Computed values

Q: What does RPBE on r2SCAN geometries give for Sb on Mo's site in Mo (space group Im-3m) (remark: not checked against measurements)?
A: The solution energy (against bulk Sb) is 0.81 eV.

Q: What does rev-vdW-DF2 + harmonic transition-state theory give for N diffusion in Rh toward the stepped (211) surface (least strongly bound atom of the N adlayer (5.6 nm⁻², 4 per cell), from its lowest-energy site within 2.15 Å below the surface to its lowest-energy adsorption site, other adatoms remaining on the surface) (remark: not checked against measurements)?
A: The log10 of the rate constant in s⁻¹ (200 °C) is 10.6, the log10 of the rate constant in s⁻¹ (300 °C) is 11.1 and the log10 of the rate constant in s⁻¹ (400 °C) is 11.4.